Crystal, Case, Functional, Remark, Result
bare Ru(0001), "reaction SiMe2(C2H4CF3)(NMe2) → C7H15F3NSi* + H* (by C-H scission; SiMe2(C2H4CF3)(NMe2) = (dimethylamino)dimethyl(3,3,3-trifluoropropyl)silane), 1.01 nm² cell", optB88-vdW//r²SCAN+rVV10, not checked against measurements, "reaction energy (from the separated reactants to the adsorbed products, with the surface annealed) -1.90 eV"
bond scission of adsorbed OBO that gives BO* and O* on molybdenum (321), -, RPBE//rev-vdW-DF2, not checked against measurements, reaction energy (each species adsorbed separately) -0.16 eV